Mg2Sc2Ag3 in R-3m, W substituting for Sc, 1 in 8
functional: r2SCAN+SOC
N(E) within ~0.4 eV of EF: 0.600 states/eV per atom

Mn₆BSi₂ in P-62m, no. 189
functional: MACE-MPA-0 (machine-learned potential)
c44: 142.7 GPa
frequency of the highest optical mode at Γ in the computed cell: 627.7 cm^-1
νH: 0.231
longitudinal sound velocity vl (polycrystalline): 6.285 km/s
polycrystalline transverse sound velocity: 3.719 km/s
θD from the mean sound velocity: 552.5 K

H₈CdCuO₄Cl₄ in P-1, no. 2
functional: DFT-PBEsol
lattice parameter along the a axis: 3.985 angstrom
lattice constant b: 6.977 angstrom
lattice constant c: 8.426 angstrom

Ba2PoMnO6 in Fm-3m, neutral Po vacancy, 40-atom cell, from the pure elements
functional: DFT (r2SCAN)
remark: not the ground state
defect formation enthalpy ΔHf: 6.09 eV

TaV3O10 in P-4m2
functional: CAM-B3LYP
computed largest energy gap near the Fermi level: 5.776 eV
computed E_LUMO − E_HOMO: 5.776 eV

tilasite (CaMgAsO₄F), phosphorus incorporated on the oxygen sublattice (3-fold site), doped with 12.5% phosphorus
functional: DFT (LDA)
net spin magnetisation per cell: 1 μB
maximum site-projected spin moment: 0.801 μB

Ba₃Ca in P4/mmm, no. 123, neutral neon at an interstitial site, simulation box of 32 atoms
functional: DFT (r2SCAN)
largest displacement of a host atom: 0.424 angstrom

silicon monosulfide, neutral missing sulfur atom in a sheet, supercell size: 48 atoms, chemical potential limit: Si-rich
functional: DFT-PBEsol
defect formation enthalpy ΔHf: 1.16 eV

WRu₂Al in Fm-3m, no. 225, neutral ruthenium-on-aluminum antisite defect, simulation box of 32 atoms
functional: AM05
N(E) within ~0.4 eV of EF: 0.812 states/eV per atom

TlCrVI₆(11-20) slab in P312, no. 149, 3.5-Å-thick slab
functional: hybrid DFT (HSE06)
remark: doubtful: a label or description may not fit the structure that was computed
conduction band minimum below the vacuum level: 3.91 eV

Ta₃NbO₈F₄ in Pmm2, no. 25
functional: SevenNet-0 (machine-learned potential)
ΔH_mix relative to TaO₂F (Imma) and NbO₂F (Imma): -1.389 meV atom⁻¹

Y₂RuNi₃Si₄ in P-4m2, no. 115, manganese incorporated on the nickel sublattice (4-fold site), 1 out of 12
functional: PET-OMat-S (machine-learned potential)
substitution energy E_sub: 0.76 eV

thallium(I) phosphate in P6₃, no. 173
functional: optB86b-vdW
computed largest energy gap near the Fermi level: 2.585 eV
computed E_LUMO − E_HOMO: 2.585 eV

Ta₄Ru(100) slab in I4/m, no. 87, 7.2-Å-thick slab
functional: mBEEF
computed energy gap: 0.00 eV

HfNb₂WC₃ in R3m, no. 160, molybdenum incorporated on the niobium sublattice (3-fold site), 1 out of 14
functional: r2SCAN+SOC
substitution energy E_sub: 0.47 eV

BaZn2AlGe in I4mm, (100) surface, 11.1 Å film
functional: DFT-PBEsol
surface energy per unit area: 0.87 J m-2

silver trifluoride in Pnma, no. 62
functional: PET-MAD-S 1.6 (machine-learned potential)
formation energy per atom: -1.15 eV/atom

Li2Mg2BiAs in P-4m2
functional: PBEsol+D3
V/N: 21.8 A^3/atom

SrLa₅Au₆(010) slab in Cmmm, no. 65, 7.9-Å-thick slab
functional: SG4
N(E) within ~0.2 eV of EF: 0.950 states/eV per atom

La3HfBi5 in P63/mcm
functional: optPBE-vdW
N(E) within ~0.4 eV of EF: 0.337 states/eV per atom

NaOsO3 in Pnma, (100) surface, 5.4 Å film
functional: DFT (r2SCAN)
average distance from each atom to its closest neighbor: 1.967 angstrom
extent of the slab's atomic coordinates along the surface normal: 5.263 angstrom
shortest interatomic contact: 1.759 angstrom

MgBeSn2As4 in I-4
functional: hybrid DFT (HSE06)
formation energy per atom: -0.31 eV/atom

SrMg3La2 in P4/mmm, (110) surface, 5.6 Å film
functional: DFT-PBEsol
surface energy per unit area: 0.73 J m-2

K₂CdSiTe₄, film, in (100) orientation,, thickness ≈ 13 Å, indices referred to the ordered cell
functional: HSE12s
computed lowest direct bandgap: 2.052 eV